Computed values

| formula | space group | method | result |
|---|---|---|---|
| AuInBi | C2/m | r2SCAN+rVV10 | dNN(Au–In) 2.76 Å; dNN(Au–Bi) 2.94 Å |
| YbZr2H7 | I4mm | DFT-r2SCAN | H 1s electron count per atom (filled states) 1.1; centroid of the occupied H 1s PDOS (EF = 0) -5.89 eV |
| La2CuZnSi2 | P-6m2 | DFT-r2SCAN | density of electronic states at εF 0.73 per eV per atom |
| ScNi5Sb | P4/mmm | DFT-r2SCAN | Sc 3d projected DOS at the Fermi level (states/eV per Sc atom) 0.063; Ni 3d projected DOS at the Fermi level (states/eV per Ni atom) 0.16; Sb 5s projected DOS at the Fermi level (states/eV per Sb atom) 0.014; Sb 5p projected DOS at the Fermi level (states/eV per Sb atom) 0.24 |